Calculated properties

Formula; System; Functional; Remark; Quadrupole coupling eQVzz/h of ¹⁷O [MHz]; Net spin on the atom (in its Voronoi cell) [electrons]
monoclinic hafnia; In–In defect pair (In_Hf–In_Hf), charge -1, spin 1/2, about C1 symmetry, nucleus: O with 1 Hf at 2.12 Å and 2 In at 2.19 to 2.27 Å, with the most spin; r2SCAN on HSE06 geometries; this charge is never the stable one; -12.5; 0.748